Relaxed structures from a DFT study of these cases:
- Mo in place of one Ru atom in the top plane of the Al/Ru-terminated RuAl(110) surface
- Mo in place of one Ru atom 2.1 Å below the Al/Ru-terminated RuAl(110) surface
- Mo in place of one Ru atom 4.2 Å below the Al/Ru-terminated RuAl(110) surface

They can include metastable forms, forms that only their symmetry keeps from distorting, and reference structures, such as a clean host or a free molecule. Many lattices were held, and may come from another functional. Learned potentials proposed many of the starting structures, and made any amorphous part.

A slab (36 Al, 1 Mo and 35 Ru atoms), relaxed in rev-vdW-DF2 with the first 24 atoms held:
72
Lattice="8.9748 0 0 -2.9916 8.4615 0 0 0 24.1" pbc="T T F"
Ru 4.487 0 5.5
Al 1.994 0.705 5.5
Ru -0.499 1.41 5.5
Al 5.983 2.115 5.5
Ru 3.49 2.821 5.5
Al 0.997 3.526 5.5
Ru -1.496 4.231 5.5
Al 4.986 4.936 5.5
Ru 2.493 5.641 5.5
Al 0 6.346 5.5
Ru -2.493 7.051 5.5
Al 3.989 7.756 5.5
Al 0 0 7.615
Ru 6.482 0.705 7.615
Al 3.989 1.41 7.615
Ru 1.496 2.115 7.615
Al -0.997 2.821 7.615
Ru 5.485 3.526 7.615
Al 2.992 4.231 7.615
Ru 0.499 4.936 7.615
Al -1.994 5.641 7.615
Ru 4.487 6.346 7.615
Al 1.994 7.051 7.615
Ru -0.499 7.756 7.615
Al 1.994 0.705 9.658
Ru 8.474 1.414 9.727
Al 5.981 2.12 9.72
Ru 3.489 2.825 9.723
Al 0.992 3.54 9.712
Ru 7.476 4.231 9.733
Al 4.986 4.936 9.71
Ru 2.496 5.641 9.733
Al 0.005 6.332 9.712
Ru -2.492 7.047 9.724
Al 3.991 7.752 9.72
Ru 1.498 8.458 9.726
Ru 6.483 0.705 11.828
Ru 1.509 2.066 11.764
Ru -0.511 7.805 11.764
Al 4.014 1.427 11.855
Al 7.973 2.827 11.861
Ru 5.494 3.55 11.851
Al 2.985 4.231 11.863
Ru 0.499 4.936 11.85
Al -1.986 5.641 11.863
Ru 4.48 6.321 11.852
Al 2.001 7.045 11.86
Al 5.96 8.445 11.856
Al 1.064 3.339 13.778
Al -0.063 6.534 13.78
Al 6.001 2.133 13.927
Al 3.975 7.739 13.927
Ru 4.504 0.014 13.954
Al 1.996 0.705 13.965
Ru 8.463 1.398 13.955
Ru 3.515 2.83 13.962
Al 4.987 4.936 13.983
Ru 6.46 7.041 13.963
Ru -1.316 4.298 14.153
Ru 2.317 5.575 14.151
Mo 0.5 4.934 15.767
Ru 6.484 0.705 16.044
Al 0.037 0.019 16.083
Al 3.956 1.392 16.083
Ru 1.477 2.236 16.06
Ru 5.554 3.475 16.052
Ru 4.422 6.397 16.052
Ru -0.476 7.64 16.059
Al 7.962 2.676 16.162
Al 3.169 4.172 16.171
Al 6.807 5.702 16.173
Al 2.013 7.196 16.16

A slab (36 Al, 1 Mo and 35 Ru atoms), relaxed in rev-vdW-DF2 with the first 24 atoms held:
72
Lattice="8.9748 0 0 -2.9916 8.4615 0 0 0 24.1" pbc="T T F"
Ru 4.487 0 5.5
Al 1.994 0.705 5.5
Ru -0.499 1.41 5.5
Al 5.983 2.115 5.5
Ru 3.49 2.821 5.5
Al 0.997 3.526 5.5
Ru -1.496 4.231 5.5
Al 4.986 4.936 5.5
Ru 2.493 5.641 5.5
Al 0 6.346 5.5
Ru -2.493 7.051 5.5
Al 3.989 7.756 5.5
Al 0 0 7.615
Ru 6.482 0.705 7.615
Al 3.989 1.41 7.615
Ru 1.496 2.115 7.615
Al -0.997 2.821 7.615
Ru 5.485 3.526 7.615
Al 2.992 4.231 7.615
Ru 0.499 4.936 7.615
Al -1.994 5.641 7.615
Ru 4.487 6.346 7.615
Al 1.994 7.051 7.615
Ru -0.499 7.756 7.615
Ru 4.488 0.005 9.732
Al 1.992 0.7 9.702
Ru -0.499 1.41 9.714
Al 5.985 2.12 9.702
Ru 3.489 2.815 9.732
Al 0.996 3.533 9.716
Ru -1.495 4.237 9.713
Al 4.98 4.938 9.716
Ru 2.493 5.641 9.73
Al 0.006 6.344 9.716
Ru 6.48 7.045 9.713
Al 3.989 7.748 9.716
Ru 6.472 0.716 11.808
Ru 1.505 2.104 11.808
Al -0.994 2.824 11.816
Ru 5.484 3.516 11.817
Al 2.992 4.228 11.847
Al -1.994 5.641 11.826
Al 1.994 7.053 11.847
Ru -0.498 7.765 11.817
Al 5.98 8.457 11.815
Al 3.989 1.41 11.898
Ru 0.523 4.947 11.864
Ru 4.463 6.334 11.864
Al 2.008 0.699 13.937
Ru -0.499 1.41 13.915
Al 5.97 2.121 13.937
Al 0.979 3.41 13.895
Ru -1.436 4.232 13.934
Al 5.105 4.861 13.906
Al -0.118 6.421 13.906
Ru 6.423 7.05 13.934
Al 4.007 7.871 13.895
Ru 3.466 2.893 13.983
Ru 1.521 8.389 13.982
Mo 2.494 5.64 14.333
Ru 0.743 5.028 15.888
Ru 4.244 6.253 15.888
Ru 6.512 0.756 16.048
Ru 1.466 2.062 16.049
Al -0.949 2.857 16.033
Al -1.993 5.64 16.012
Al 5.935 8.424 16.034
Al 3.989 1.41 16.068
Ru 5.54 3.523 16.062
Ru -0.553 7.758 16.062
Al 3.078 3.958 16.422
Al 1.908 7.322 16.421

A slab (36 Al, 1 Mo and 35 Ru atoms), relaxed in rev-vdW-DF2 with the first 24 atoms held:
72
Lattice="8.9748 0 0 -2.9916 8.4615 0 0 0 24.1" pbc="T T F"
Ru 4.487 0 5.5
Al 1.994 0.705 5.5
Ru -0.499 1.41 5.5
Al 5.983 2.115 5.5
Ru 3.49 2.821 5.5
Al 0.997 3.526 5.5
Ru -1.496 4.231 5.5
Al 4.986 4.936 5.5
Ru 2.493 5.641 5.5
Al 0 6.346 5.5
Ru -2.493 7.051 5.5
Al 3.989 7.756 5.5
Al 0 0 7.615
Ru 6.482 0.705 7.615
Al 3.989 1.41 7.615
Ru 1.496 2.115 7.615
Al -0.997 2.821 7.615
Ru 5.485 3.526 7.615
Al 2.992 4.231 7.615
Ru 0.499 4.936 7.615
Al -1.994 5.641 7.615
Ru 4.487 6.346 7.615
Al 1.994 7.051 7.615
Ru -0.499 7.756 7.615
Al 1.994 0.705 9.714
Al 5.977 2.132 9.681
Ru 3.489 2.831 9.711
Al 0.991 3.524 9.711
Ru 7.471 4.242 9.707
Al 4.986 4.934 9.75
Ru 2.502 5.63 9.709
Al 0.008 6.348 9.71
Ru 6.483 7.039 9.709
Al 3.995 7.741 9.689
Ru 4.524 0.014 9.765
Ru 8.438 1.396 9.767
Al 3.864 1.463 11.813
Ru 1.454 2.123 11.84
Al -0.96 2.937 11.81
Al 3.005 4.23 11.844
Ru 0.501 4.939 11.848
Al 6.967 5.638 11.844
Al 1.968 6.945 11.813
Ru -0.458 7.745 11.84
Al -2.872 8.401 11.811
Ru 5.511 3.439 11.86
Ru 4.465 6.417 11.86
Mo 6.483 0.719 12.061
Ru 4.648 0.061 13.819
Ru 8.309 1.346 13.813
Al 1.992 0.703 13.933
Ru 3.463 2.817 13.958
Al 0.972 3.493 13.958
Ru -1.483 4.252 13.959
Al 4.985 4.933 13.975
Ru 2.478 5.617 13.958
Al 0.023 6.377 13.959
Ru -2.47 7.051 13.958
Al 5.922 2.291 14.134
Al 4.044 7.58 14.124
Ru 6.483 0.703 16.047
Ru 1.462 2.075 16.029
Ru 0.498 4.935 16.047
Ru -0.466 7.796 16.03
Al 3.998 1.434 16.072
Al 7.974 2.822 16.073
Al 2.953 4.195 16.083
Al -1.956 5.675 16.082
Al 1.997 7.047 16.072
Al 5.974 8.436 16.069
Ru 5.477 3.59 16.156
Ru 4.494 6.283 16.151
